Crystal; Symmetry; System; Method; Result
Cu2SiS3; #36; Si-site vanadium, 1 in 6; DFT (r2SCAN); "unit cell dimension a 10.92 Å; b 6.364 Å; c-axis lattice parameter 6.066 Å; doped-site bond distance d_avg, averaged over the 4 nearest neighbours 2.256 Å; lattice volume change on a per-atom basis 0.680 %"
Sc8Te5S3Se2; #1; -; DFT (r2SCAN); "DOS near E_F (about ±0.4 eV) 0.467 states/eV per atom; alloy formation enthalpy from the C2/m parent compounds Sc4Te4Se and Sc4S4Se 47.04 meV atom⁻¹"